DFT results

## AlLa3MnS7(10-10) surface [P63, No. 173], terminated by S over S and La, from the bulk band edges
r2SCAN results
electron affinity: 3.53 eV

## MoZn6(110) surface [Fm-3m, No. 225], terminated by MoZn2 over 4 Zn
r2SCAN results
work function: 3.36 eV

## cassiterite (O2Sn), H_i-V_O pair
r2SCAN results
remark: the atom fills the vacancy
binding energy (positive if they attract) (v_O(0) + H_i(+1) → v_O–H_i(+1)): 0.61 eV

## K4O4Sn [P-1, No. 2], K_i
r2SCAN with HSE06 band edges results
transition level above valence band (+1/0): 3.89 eV
transition level below conduction band (+1/0): 0.12 eV

## Hf3O8Sr2 [C2/m, No. 12], Sr_i
r2SCAN with HSE06 band edges results
remark: further charges may be stable
zero phonon line (hole capture at charge +1): 4.86 eV
relaxation energy (hole capture at charge +1): 1.30 eV
mean phonon energy (hole capture at charge +1): 58 meV
lower bound on the Huang Rhys factor (hole capture at charge +1): 22.6
classical barrier to nonradiative capture (hole capture at charge +1): 2.43 eV
emission peak if radiative (hole capture at charge +1): 3.56 eV

## As2BaNi2O8(01-12) surface [R-3, No. 148], terminated by O over Ni, from the bulk band edges
HSE06 results
ionization energy: 7.66 eV

## KO12PS2Sb2(001) surface [P-1, No. 2], terminated by O over S, 2 O, O and K, from the bulk band edges
HSE06 results
electron affinity: 3.61 eV

## FeVCl6 [C2/c]
r2SCAN+U+rVV10 results
formation energy: -1.28 eV per atom

## Na2Cu2ZrS4 [C2/m], (010) surface, ending in Na2Cu2ZrS4 over Na2Cu2ZrS4
r2SCAN results
tensile surface stress averaged over directions: 0.0 N/m

## BaSb2Zn2(100) surface [Pnma, No. 62], terminated by Ba over Sb
r2SCAN+rVV10 results
surface energy: 0.73 J/m²

## AgAlHg2Te4 [I-42m, No. 121], Hg_Ag, at the chemical potential limit most favorable to the defect
r2SCAN+rVV10 with HSE06 band edges results
formation energy with Fermi level in mid gap: 0.00 eV

## Zn0.943Ge0.057Te [F-43m], random alloy
r2SCAN+rVV10 results
mixing energy: 10.1 meV/atom
interaction parameter: 0.373 eV per shared site
density: 5.63 g/cm³
volume above Vegard's law: -0.1 %

## Sr5CaTe6 [C2/m], (131) surface, ending in Sr5CaTe6 over Sr5CaTe6
r2SCAN+rVV10 results
outer atoms move out from slab middle (Te): 0.06 Å
outer atoms move out from slab middle (Sr): -0.07 Å
outer atoms move out from slab middle (Ca): -0.18 Å

## Al2CuO4(111) surface [Fd-3m, No. 227], terminated by half a plane of Al over Cu
r2SCAN results
outer atoms move out from slab middle (Al): -0.10 Å

## I7Nb3Te [P3m1, No. 156], O_I, Wyckoff position 3d (0.83, 0.17, 0.74), chemical potentials set by the host's decomposition products
r2SCAN+rVV10 with HSE06 band edges results
formation energy with Fermi level at valence band top (charge +1): 0.94 eV
formation energy with Fermi level at valence band top (charge 0): 1.34 eV
formation energy with Fermi level at valence band top (charge -1): 2.35 eV

## BHO4Zn2(001) surface [P21, No. 4], terminated by H over O
r2SCAN results
surface energy: 0.56 J/m²

## Ag10S11Si3 [P-1, No. 2], V_Ag, 2i site at (0.39, 0.97, 0.3), under the growth conditions most favorable for the defect
r2SCAN with HSE06 band edges results
formation energy with Fermi level at valence band top (charge 0): 0.65 eV
formation energy with Fermi level at valence band top (charge -1): 0.81 eV

## Sc2.25Zr0.75Fe2Si3 [Cmcm, No. 63], random solid solution
r2SCAN results
formation energy: -0.68 eV per atom

## BaAl(BO3)F2 [P-62c], O vacancy
r2SCAN with HSE06 band edges results
remark: further charges may be stable
zero phonon line (hole capture at charge +1): 4.17 eV
relaxation energy (hole capture at charge +1): 3.20 eV
mean phonon energy (hole capture at charge +1): 76 meV
lower bound on the Huang Rhys factor (hole capture at charge +1): 42.4
classical barrier to nonradiative capture (hole capture at charge +1): 0.07 eV

## Si2Se3S [Cm], (20-1) surface, ending in Se over Se and 2 Si, from the bulk band edges
r2SCAN+rVV10 results
electron affinity: 3.59 eV

## Al4(P2S6)3 [C2], Se on S's site, site 4c at 0.08 0.18 0.23, in the growth that favours it most
r2SCAN+rVV10 with HSE06 band edges results
remark: further charges may be stable
formation energy with Fermi level at valence band top (charge 0): 0.02 eV

## Ba7Pd(BO3)6 [R-3], (11-20) surface, ending in half a plane of Ba2O2 over Ba
r2SCAN results
filled surface states above valence top: 0.22 eV
tensile surface stress averaged over directions: 0.7 N/m

## InGaAs (75.6% In) [F-43m, No. 216], random solid solution
r2SCAN+rVV10 results
mean nearest neighbour distances (In–As): 2.63 Å
mean nearest neighbour distances (Ga–As): 2.48 Å

## Ruddlesden-Popper Ba2O4Zr [I4/mmm, No. 139], V_O, 4e (0, 0, 0.16)
r2SCAN with HSE06 band edges results
remark: further charges may be stable
emission width at 300 K (hole capture at charge +1): 0.53 eV